DFT results

tetragonal Sn5MgO6 (No. 99) by rev-vdW-DF2 -> mean electron effective mass 0.40 electron masses
SrMgTe2 (P4/mmm) by r2SCAN meta-GGA -> mean electron effective mass 0.22 electron masses